Within LDA, NbMo<sub>3</sub>C<sub>2</sub>N<sub>2</sub> (P3m1) (-1.6% uniaxial strain parallel to [11-20]) is found to have a N(E) within ~0.2 eV of E<sub>F</sub> of 0.324 states/eV per atom.
Within revTPSS, Au<sub>2</sub>CuIn (Pmmm) is found to have a N(E) within ~0.2 eV of E<sub>F</sub> of 0.286 states/eV per atom and an avg. Fermi velocity v<sub>F</sub> of 11.39 10⁵ m/s.
alpha-MoB2 (P6/mmm) was studied in PBE, where its N(E) within ~0.2 eV of E<sub>F</sub> equals 0.486 states/eV per atom and its avg. Fermi velocity v<sub>F</sub> equals 6.550 10⁵ m/s.
Hf<sub>2</sub>TiSe<sub>6</sub> (P-3m1) (biaxial ε<sub>∥</sub> = +1.6%, (11-20) plane) was studied in PBEsol (remark: doubtful), where its N(E) within ~0.2 eV of E<sub>F</sub> equals 0.142 states/eV per atom.